Simulation summary

Q: What does r2SCAN+rVV10 give for Fd-3m LaMg2(100) on I-42m Cu2ZnSiTe4(001) (remark: this method failed a lab check: work of separation)?
A: The work of separation is 1.97 J/m².

Q: What does r2SCAN+rVV10 give for P6/mmm NbB2(10-11) on Fm-3m HfN(100)?
A: The work of separation is 2.34 J/m², the shortest distance across is 2.38 Å and the contact potential is 2.24 eV.

Q: What does r2SCAN+rVV10 give for monoclinic Ir$_4$Si$_5$ (001) deposited on cubic Ge (111) (remark: this method failed a lab check: work of separation)?
A: The work of separation is 2.40 J/m².

Q: What does r2SCAN+rVV10 give for P-3m1 CaMg2N2(0001) on R-3m KTbS2(0001)?
A: The work of separation is 0.16 J/m², the shortest distance across is 2.93 Å and the interface dipole is 0.78 eV.

Q: What does r2SCAN+rVV10 give for CsCl-type PrCd (100) deposited on tetragonal AgAlSe$_2$ (101) (remark: this method failed a lab check: work of separation)?
A: The work of separation is 2.01 J/m².

Task: estimate the r2SCAN+rVV10 result for the AlN (11−20)/Mg (0001) interface (remark: this method failed its lab check).
Answer: work of separation 1.17 J/m², work of adhesion (at most twice the metal's surface energy) 1.17 J/m² and contact angle 41 degrees

Q: What does r2SCAN+rVV10 give for pyrochlore Bi$_2$Ir$_2$O$_7$ (100) deposited on Ruddlesden-Popper Ba$_2$ZrS$_4$ (001) (remark: this method failed a lab check: work of separation)?
A: The work of separation is 1.00 J/m².

Q: What does r2SCAN+rVV10 give for L12 ScRh$_3$ (111) deposited on rhombohedral Al$_2$O$_3$ (0001) (remark: this method failed a lab check: work of separation)?
A: The work of separation is 2.06 J/m².

Q: What does r2SCAN+rVV10 give for monoclinic TaSb$_2$ (10-1) deposited on rhombohedral GeTe (11-20) (remark: this method failed a lab check: work of separation)?
A: The work of separation is 0.51 J/m².

Task: estimate the r2SCAN+rVV10 result for tetragonal NbP (103) deposited on monoclinic MgGeO$_3$ (110) (remark: this method failed a lab check: work of separation).
Answer: work of separation 0.59 J/m²

Task: estimate the r2SCAN+rVV10 result for α-GaGeTe (0001) deposited on monoclinic HfS$_3$ (001).
Answer: work of separation 0.28 J/m², shortest distance across 3.77 Å and interface dipole -0.05 eV

Task: estimate the r2SCAN+rVV10 result for hexagonal barium nickelate (10-10) covered by cubic rhodium (111) (remark: this method failed a lab check: work of separation).
Answer: work of separation 1.04 J/m²